{"compound": "Zr2AlKO6", "space_group": "Amm2, orthorhombic", "system": "input structure: Amm2 (No. 38)", "method": "HSE06@PBE", "calculated band gap Eg [eV]": 4.81}
{"compound": "Bi2FeAlO6", "space_group": "R3", "system": "-1% biaxial strain in the (0001) plane", "method": "PET-OMat-S (machine-learned potential)", "remark": "not the ground state", "atomic volume [Å³ per atom]": 12.0}
{"compound": "Zr2HfSiO8", "space_group": "I-42m, tetragonal", "method": "PET-OMat-S (machine-learned potential)", "K0 [GPa]": 213}
{"compound": "W3ReS8", "space_group": "P-6m2", "method": "vdW-DF-cx", "N(E) within ~0.4 eV of EF [states/eV per atom]": 0.249}
{"compound": "FeCsS2", "space_group": "Immm, orthorhombic", "system": "uniaxial strain ∥ [010]: +1.5%, transverse dimensions constant", "method": "r²SCAN", "remark": "doubtful", "electron effective mass [mₑ]": 4.68}
{"compound": "CoFeMo4B4", "space_group": "P4/m, tetragonal", "method": "revPBE", "N(E) within ~0.2 eV of EF [states/eV per atom]": 0.556, "degree of spin polarisation around EF [%]": -13.62, "maximum atom-resolved spin moment [Bohr magnetons]": 1.902}
{"compound": "Al2Sc", "space_group": "Fd-3m, cubic", "system": "fixed YAl2 cell", "method": "LDA", "polycrystalline Poisson's ratio ν (Hill average)": 0.145, "longitudinal sound velocity vl (polycrystalline) [km s⁻¹]": 6.773, "shear sound speed (polycrystalline) [km s⁻¹]": 4.363, "Debye temperature from elastic wave velocities [K]": 533.4}
{"compound": "MoHfCN", "space_group": "P3m1, trigonal", "method": "r²SCAN", "remark": "doubtful", "lattice parameter c [Å]": 5.511, "average Hf-site bond length (6 nearest neighbors) [Å]": 2.270}
{"compound": "t-zirconia", "system": "+1% [110] uniaxial strain", "method": "PET-MAD-S 1.6 (machine-learned potential)", "strain energy [meV per atom]": 1.462, "uniaxial stress (tension positive) [GPa]": 4.116}
{"compound": "TiW", "space_group": "Cmmm", "system": "+3% biaxial strain in the (010) plane, other dimensions held", "method": "GGA-PBE", "N(E) within ~0.2 eV of EF [states/eV per atom]": 1.530, "⟨vF⟩ [10⁵ m/s]": 3.696, "strain energy [meV per atom]": 36.31, "avg. in-plane stress (+ = tension) [GPa]": 11.16}
{"compound": "ReWO6", "space_group": "P4/mmm, tetragonal", "system": "+1% [001] uniaxial strain", "method": "PET-OMAD-S (machine-learned potential)", "atomic volume [Å³ per atom]": 13.6}
{"compound": "ordered Hf0.25Ti0.75", "space_group": "Imm2, orthorhombic", "method": "GGA-PBEsol", "N(E) within ~0.2 eV of EF [states/eV per atom]": 1.060, "⟨vF⟩ [10⁵ m/s]": 2.623}